Compound	Space group	Case	Method	Remark	Result
V5S4	I4/m	-	optB88-vdW	-	density of states within about 0.4 eV of the Fermi level 0.669 states/eV per atom
Pd12Ag3Cu	P4/mmm	neutral Vac_Pd (site 2 of 5), 32-site supercell	PBEsol	-	density of states within about 0.4 eV of the Fermi level 1.014 states/eV per atom
Mg2YGe2	I4/mmm	-	r2SCAN	-	density of states within about 0.4 eV of the Fermi level 0.382 states/eV per atom
neptunium monotelluride	Fm-3m	-	PBEsol	-	density of states within about 0.4 eV of the Fermi level 3.428 states/eV per atom; spin polarisation near the Fermi level 87.02 %; largest spin moment on one atom 3.877 μB
Sc2Cu3Ga	R-3m	Li substituting for Ga, 1 in 4	HSE06	-	density of states within about 0.4 eV of the Fermi level 0.518 states/eV per atom
As8Te3	C2/m	-	rMS-RPBEl	doubtful: the average over energy may be far from the value at the Fermi level itself, and can even change the other way	density of states within about 0.4 eV of the Fermi level 0.206 states/eV per atom
ZrNbAlC	P-3m1	-	HSE06	-	density of states within about 0.4 eV of the Fermi level 0.288 states/eV per atom
hcp cobalt	P63/mmc	Re_Co, site fraction 1/36	WC	-	density of states within about 0.4 eV of the Fermi level 1.060 states/eV per atom; spin polarisation near the Fermi level -32.49 %; net spin moment of the cell 50.45 μB; largest spin moment on one atom 1.654 μB